Calculated properties

formula, symmetry, method, remark, formation energy referenced to the R3m phases of Ba₃SiS₄O and Ba₃SiSe₄O [meV atom⁻¹]
Ba₃OS₃SeSi, "R3m, no. 160", WC, doubtful: it includes the strain energy of another functional's geometry, -4.866